DFT results

Task: estimate the r²SCAN+rVV10 result for Ba7SrPd3 [Cm].
Answer: vertical distance between the top and bottom atoms of a layer 3.42 Å, bulk interlayer spacing 7.48 Å and shortest distance between atoms in adjacent layers 4.71 Å